Simulation summary

Within r²SCAN, the (213) surface of Cu3SiSe4 (space group I-42m) is found to have a γ_surf of 0.48 J/m2.

A (0001)-oriented surface of Mn-Co-Ga compound MnCo5Ga2 (space group R-3m) was studied in r²SCAN, where its γ_surf equals 2.36 J/m2.

A (10-11)-oriented surface of Li-Ca-Pt compound Li2CaPt3 (space group P6/mmm) was studied in r²SCAN, where its γ_surf equals 1.07 J/m2.

Within r²SCAN, a (011)-oriented surface of palladium sulfide Pd6S (space group P21/c) is found to have a γ_surf of 1.24 J/m2.

The (0001) surface of CaYIO6 (space group P-31c) was studied in r²SCAN (remark: may be polar), where its γ_surf equals 1.41 J/m2.

Within r²SCAN, the (1-10) surface of Mo11OsSi24 (space group P1) is found to have a γ_surf of 1.75 J/m2.

Within r²SCAN+rVV10, a (11-2)-oriented surface of Hg-In-Bi compound Hg2InBi5 (space group Cm) is found to have a γ_surf of 0.41 J/m2.

Within RPBE, a (105)-oriented surface of lithium tin selenide LiSn3Se4 (space group I4/mmm) is found to have a γ_surf of 0.09 J/m2.

A (110)-oriented surface of sodium tungsten nitride Na3W2N5 (space group I41) was studied in r²SCAN (remark: perhaps lowered by a distortion), where its γ_surf equals 1.13 J/m2.

A (0001)-oriented surface of Er-Pd-Zn compound ErPd3Zn2 (space group P63/mmc) was studied in r²SCAN, where its γ_surf equals 1.31 J/m2.

Within r²SCAN, the (101) surface of NaCd11(CN2)12 (space group C2/m) is found to have a γ_surf of 0.38 J/m2.

The (021) surface of Zn16Se15Br (space group Cm) was studied in r²SCAN, where its γ_surf equals 0.30 J/m2.

A (20-21)-oriented surface of Ba-Ir-Ga compound BaIr3Ga2 (space group P6/mmm) was studied in r²SCAN, where its γ_surf equals 1.38 J/m2.

Within r²SCAN, the (221) surface of MgZr2Ga2 (space group P4/mbm) is found to have a γ_surf of 1.84 J/m2.

A (100)-oriented surface of Ti-Zn-Ga compound Ti6ZnGa (space group Pm-3) was studied in r²SCAN, where its γ_surf equals 2.01 J/m2.

B2 AlPd (110) was studied in r²SCAN, where its γ_surf equals 1.33 J/m2.